Simulation summary

crystal  space group  system  method  median mean free path (MFP) of heat-conducting phonons [nm]  median group velocity of heat-carrying phonons [km/s]  median phonon lifetime (heat-carrying modes) [ps]
TlBS2  R-3m  at 300 K  r2SCAN meta-GGA  3.2  1.5  2.8
LaMoN3  R3c  at 600 K  r2SCAN meta-GGA  8.0  3.0  2.6
CoV$_{2}$S$_{6}$  C2/m  at T = 300 K  r2SCAN+rVV10  66  3.3  17
Sc$_{2}$AlMoO$_{6}$  R3  at T = 600 K  r2SCAN+U  24  4.2  5.1
CuGaSiSe4  I-4  at 600 K  r2SCAN meta-GGA  55  2.3  22
WGe$_{2}$  Pnma  at T = 600 K  r2SCAN meta-GGA  21  2.7  7.9
PtP$_{2}$  Pnnm  at T = 300 K  r2SCAN meta-GGA  270  3.1  76
SrAcAl$_{3}$O$_{7}$  Cmm2  at T = 600 K  r2SCAN meta-GGA  18  2.8  6.4